DFT results

Task: estimate the r2SCAN result for Ca4Ag2Zn [No. 166].
Answer: nearest neighbours (Ca–Ag) 3.09 Å and nearest neighbours (Ca–Zn) 3.13 Å